Calculated properties

Q: What does RPBE//rev-vdW-DF2 give for the surface reaction CH2C(O)O(ads) + O(ads) → CHC(O)O(ads) + OH(ads) on Ir(111)?
A: The ETS − EIS, with the reactants adsorbed separately as the initial state is 1.59 eV.

Q: What does DD-PBE0 give for N occupying the oxygen site in a-InGaZnO4 cooled from the melt at 270 K/ps (O site, original bond lengths Ga–O 1.87 Å, Zn–O 2.03 and 2.05 Å, In–O 2.26 Å) (remark: a learned potential made the glass; not checked against measurements, and a related check on crystals missed; a single hole may be bound too weakly; one site in one model)?
A: The U_eff is -1.04 eV.

Task: estimate the HISS + transition-state theory with r2SCAN prefactors result for oxygen vacancy in amorphous In–Zn–O (In:Zn = 1:5) (150-atom model no. 6) (remark: a learned potential made the glass; not checked against measurements).
Answer: log10 D (cm²/s) at 100 °C, EF at the CBM, with trapping in charge state 0 -19.3, log10 D (cm²/s) at 200 °C, EF at the CBM, with trapping in charge state 0 -15.3, log10 D (cm²/s) at 300 °C, EF at the CBM, with trapping in charge state 0 -12.7 and log10 D (cm²/s) at 400 °C, EF at the CBM, with trapping in charge state 0 -10.9

Task: estimate the rev-vdW-DF2 result for a layer of adsorbed acetylacetonate ligands on the Ni/Si-terminated NiSi(111) surface (1.16 nm² cell, acac: acetylacetonate) (remark: lies above a mixture of thinner and denser layers in rev-vdW-DF2).
Answer: work function for an areal density of 3.5 adsorbates per nm² 3.08 eV and Δq_Bader per adsorbate (mean, negative for electron gain) at 3.5 nm⁻² -1.55 e

Q: What does PBE0-D3(BJ)//ωB97X-D3(BJ) give for the gas-phase dissociative ionization e⁻ + AlCl3(py) → AlCl3 + pyridine⁺ + 2 e⁻ (py: pyridine) (remark: not checked against measurements)?
A: The Eth (thermochemical, 0 K) is 10.71 eV.

Task: estimate the HSE06 ΔSCF on r2SCAN+rVV10 geometries result for an O atom (in C9H21O3Ti; bonded to C and Ti; one of 3 alike) of the adsorbed product of the step N-H* + Ti(OiPr)4 → N-Ti(OiPr)3* + iPrOH on β-Si3N4(0001) (6.0 NH2/nm², 6.0 NH/nm²) (adsorbate coverage of 0.67 per nm²) (remark: not checked against measurements; the product may have lower forms).
Answer: core-level O 1s binding-energy shift (relative to O bonded to C and Ti in gaseous Ti(OiPr)4) -1.12 eV

Q: What does r2SCAN ΔSCF on r2SCAN+rVV10 geometries give for a surface Co atom (bonded to H and 9 Co; level with the adsorbate-free surface's top heavy atom; one of 2 alike) beside reacted SiHMe3 (split into C3H9Si (on Co) and H (on Co)) on bare Co(0001) surface (adsorbate coverage of 1.19 per nm²) (remark: its lab check passed, but had no case like this; its calibration, in a metal, may not carry over; other products may be lower; about the mean of a spin-split line)?
A: The binding energy of the Co 2p3/2 photoemission line (zero at the Fermi level, calibrated using one measured line) is 778.33 eV.

Q: What does HSE06 give for nitrogen at the oxygen position complexed with nitrogen at the oxygen position in B4 ZnO (most stable configuration of each charge state) (remark: not checked against measurements)?
A: The min eig(Pij), elastic dipole tensor, q = -1, EF − E_VBM = 0 (positive for expansion) is -1.9 eV, the intermediate principal value of the force dipole tensor (elastic dipole, positive for dilation of the crystal) in the -1 charge state, EF at the valence band top is 1.7 eV and the largest elastic dipole eigenvalue at charge -1, Fermi energy at the valence-band maximum (positive if the lattice expands) is 2.8 eV.

Q: What does r2SCAN+rVV10 give for a loss peak (mostly the O-H stretch of OH bonded to Si) in the infrared difference spectrum (after less before, reacting groups only, field normal to the surface, 20 cm-1 line width) of the step O-H* + SiMe2(NMe2)2 → O-SiMe2(NMe2)* + HNMe2 on α-cristobalite SiO2(101) with 4.9 single silanols per nm² (1.6 nm² cell) (remark: not checked against measurements; the product may have lower forms)?
A: The IR band strength lost per cell, taken as that of one line with the same peak amplitude is 8.3 km/mol.

Task: estimate the optB88-vdW//rev-vdW-DF2 result for an adsorbed layer of atomic oxygen on TiSi2(131) (C54 phase, Si/Ti-terminated, cell axes a < b < c) (simulation cell of 1.11 nm² in the surface plane) (remark: not checked against measurements).
Answer: mean formation energy per adsorbate at 0.9 per nm², against O2(g) -4.41 eV, mean formation energy per adsorbate at 2.7 per nm², against O2(g) -4.35 eV and mean formation energy per adsorbate at 5.4 per nm², against O2(g) -4.15 eV

Task: estimate the r2SCAN+rVV10 result for wurtzite GaN alloyed with Y at 16.7% of the cation sites ((0001)-oriented film at -1% biaxial strain, single Ga40Y8N48 special quasirandom structure, monodomain) (remark: not checked against measurements).
Answer: C11 297 GPa, C12 144 GPa, C13 119 GPa, C33 301 GPa and C44 72 GPa

Q: What does RPBE on rescaled r2SCAN geometries give for O bound to the C vacancy in hexagonal Ti2AlC [P6_3/mmc, No. 194] (remark: not checked against measurements)?
A: The log₁₀ cv for 50% O trapping at 100 °C (cv in vacancies per host atom) is -36.9, the log₁₀ cv for 50% O trapping at 400 °C (cv in vacancies per host atom) is -20.7 and the log₁₀ cv for 50% O trapping at 800 °C (cv in vacancies per host atom) is -13.1.

Q: What does ωB97M-V/SMD//B3LYP-D4 with 12 explicit outer waters give for Pd(C2H8N2)(H2O)2²⁺ (aq) (square planar, singlet, ligand bound by 2 amine N; ligand, in any protonation state: ethylenediamine) (remark: a structure keeps a stray imaginary mode)?
A: The total IAO charge on the outer water molecules is 0.41 e.

Q: What does r²SCAN give for diffusion of oxygen-site sulfur via oxygen vacancies in monoclinic HfO2 (path: the lowest for long-range travel within one plane, charge 0) (remark: a rival form or path lies close; a doubtful electronic state; not checked against measurements)?
A: The Em at +2% biaxial (001) in-plane strain is 2.778 eV and the Em under [100] uniaxial stress at +1% strain is 2.955 eV.

Task: estimate the r2SCAN+rVV10 with PBEsol's Born charges and ε∞ result for BaZrO3 with the perovskite structure ((001) film coherently strained by -2% in plane, I4/mcm, pseudocubic frame with a ≤ b, monodomain at 0 K and fixed strain) (remark: not checked against measurements).
Answer: isotropic average of the static dielectric tensor 40.3, out-of-plane static κ 56.0, static dielectric constant ε0 in the a direction 32.5, b-axis static dielectric constant 32.5 and static εr along c 56.0

Task: estimate the r2SCAN+rVV10 with HSE06 band edges result for iridium at the tungsten position in tungstenite (WS2) [P6_3/mmc, No. 194] (remark: such peaks were too low in GaN).
Answer: PL band maximum ħω_max for radiative capture of a VBM hole in charge state -1 0.67 eV

Q: What does PBE0-D3(BJ)//ωB97X-D3(BJ) give for the gas-phase dissociative ionization e⁻ + Rh(EtCp)(C2H4)2 → Rh(C2H4)2 + EtCp⁺ + 2 e⁻ (remark: not checked against measurements; a ground state's spin is unsure)?
A: The Eth (thermochemical, 0 K) is 11.17 eV.

Task: estimate the rev-vdW-DF2 result for CHCHCHCHCCHCHCH(ads) on Al-terminated CuAl2(001), θ phase (remark: this method missed its lab check).
Answer: E_form using CH4 gas and H2 gas as references 8.75 eV

Q: What does rev-vdW-DF2 on r2SCAN+rVV10 geometries give for one Ru atom on a free-standing pristine MoS2 monolayer with the trigonal prismatic 1H structure (remark: not checked against measurements; assumes that the spin changes freely)?
A: The out-of-plane migration barrier through the layer from the landing site is 3.08 eV.

Task: estimate the r2SCAN+rVV10 result for the etch step (*Si)GeCl3 → *SiCl + GeCl2(g) (GeCl2 leaving; once the site has reacted with 2 HCl) on (2×1)-reconstructed Si0.5Ge0.5(100) surface with each dimer atom terminated by one chlorine atom (Ge site with initial bond lengths Ge–Cl 2.15, 2.16, 2.16 Å and Ge–Si 2.45 Å, 2.16 and 2.45 Å bonds cleaved, 1.22 nm² cell) (remark: includes the strain of a crowded layer; one random arrangement of the alloy).
Answer: zero-point correction to the activation barrier -0.03 eV

Task: estimate the ωB97M-V//ωB97X-D3(BJ) result for the gas-phase dissociation GeCl3(OiPr)⁻ → GeCl3 + OiPr⁻ (remark: not checked against measurements).
Answer: D(0 K) 3.60 eV

Task: estimate the r²SCAN result for antisite gallium on the arsenic sublattice in ZB GaAs (charge state -2).
Answer: Bader charge of one Ga atom 0.0 Å from the defect center -0.05 e, mean QTAIM charge q(Ga) of 4 atoms 2.4 Å from the centre of the defect 0.44 e and mean QTAIM charge q(As) of 11 atoms 4.0 Å from the centre of the defect -0.67 e

Q: What does transition-state theory with Eckart tunneling on ωB97M-V//ωB97X-D3(BJ) give for the gas-phase ligand exchange Ni(CH2CHCH2)Cp + Al(CH3)3 → Ni(CH2CHCH2)(CH3) + Al(CH3)2Cp (remark: not checked against measurements; in ωB97M-V at 300 °C it's limited by the products' separation, so only an upper bound)?
A: The log₁₀ of the rate coefficient in cm³ molecule⁻¹ s⁻¹ at 100 °C in the high-pressure limit is -27.0, the log₁₀ of the rate coefficient in cm³ molecule⁻¹ s⁻¹ at 200 °C in the high-pressure limit is -23.0, the log₁₀ of the rate coefficient in cm³ molecule⁻¹ s⁻¹ at 300 °C in the high-pressure limit is -20.4 and the log₁₀ of the rate coefficient in cm³ molecule⁻¹ s⁻¹ at 400 °C in the high-pressure limit is -19.1.

Q: What does B3LYP-D4/C-PCM give for the first transition state in the aqueous cleavage of the Si-Si bond of Si(OH)-Si at a corner of a ten-atom cage cut from silicon and capped with H, as on a (111) face (a cluster model of silicon) by HF (3 further explicit waters, etchant at 1 mol/L, associative path; at this point: Si-F forms and 2 H transfers)?
A: The silicon–silicon separation along the bond to the leaving group is 2.457 Å, the magnitude of the imaginary frequency ν‡ is 468 1/cm, the length of the forming Si–F bond is 1.940 Å and the angle between the forming bond and the leaving-group bond is 173 deg.

Q: What does r2SCAN+rVV10 give for a full inhibitor layer of phenylphosphonic acid (bound by PhPO3H2 → PC6H6O3* + ½ H2) on pristine Cu(111) (1.48 nm² supercell, coverage of 4.7 molecules/nm²) (remark: some protons have moved)?
A: The work function Φ is 3.13 eV.

Task: estimate the ωB97M-V//ωB97X-D3(BJ) result for the gas-phase dissociation SiOI → SiI + O (remark: not checked against measurements).
Answer: bond dissociation energy D_0 5.62 eV

Q: What does LAK ΔSCF on r2SCAN geometries give for an O atom (neighbours Ga at 1.88 Å (which has 4 O), Ga at 1.93 Å (5 O), Zn at 1.93 Å (4 O)) in amorphous phase of In-Ga-Zn-O with 1:3:2 cation stoichiometry (melt-quench model no. 1, without defects) (remark: not checked against measurements; a learned potential made the glass)?
A: The O 1s chemical shift in binding energy, referenced to the average of all O sites in the defect-free film is 0.45 eV.

Task: estimate the HSE06 result for F substituting for O in amorphous ZrO2 sandwiched between Pt(111) electrodes (distance to the outermost electrode plane 2.4 Å, interface 1, neighbours: 1 Pt, 3 Zr, sheet density 9.9×10¹³ cm⁻²) (remark: one site in one model; includes a wider rearrangement of the stack; another form of the defect shifts it differently; run without spin; only its sign was checked against measurements).
Answer: change in the barrier to electrons at the gate electrode (positive when the effective work function goes up) -0.03 eV

Task: estimate the ωB97M-V//ωB97X-D3(BJ) result for gaseous [InH3]2 (name: indium trihydride dimer).
Answer: weight of H-centered 1s orbitals in the vertical-ionization hole orbital 69 %, weight of In-centered 5p orbitals in the vertical-ionization hole orbital 26 % and √⟨r²⟩ of the orbital emptied upon vertical ionization 2.6 Å

Task: estimate the ωB97M-V/SMD//B3LYP-D4 with no outer waters result for [Ni(NH2O)(H2O)5]⁺(aq) (octahedral, triplet, ligand bound by 1 amine N; ligand, in any protonation state: hydroxylamine).
Answer: IAO-derived charge on the nickel atom 1.36 e, total IAO charge on coordinated NH2O -0.60 e, mean IAO charge of the aqua ligands 0.05 e, charge of the most positive hydrogen atom in the intrinsic atomic orbital basis 0.434 e and net spin population (α − β) on Ni 1.75

Q: What does binary-encounter-Bethe (BEB) theory on Hartree-Fock orbitals with an ωB97M-V threshold give for gaseous W(CO)(PH3) (name: carbonyl(phosphine)tungsten) (remark: not checked against measurements; Hartree-Fock's electronic state may differ from DFT's)?
A: The total electron ionization cross section at 50 eV is 14.0 Å², the total electron ionization cross section at 70 eV is 14.3 Å², the total electron ionization cross section at 100 eV is 13.6 Å², the total electron ionization cross section at 200 eV is 10.6 Å², the total electron ionization cross section at 500 eV is 6.15 Å² and the total electron ionization cross section at 1000 eV is 3.71 Å².

Task: estimate the B2GP-PLYP-D3(BJ)//ωB97X-D3(BJ) result for gaseous IrOCl3 (name: trichlorooxoiridium) (remark: not checked against measurements; spin-contaminated).
Answer: vertical ionisation energy (VIE) 10.04 eV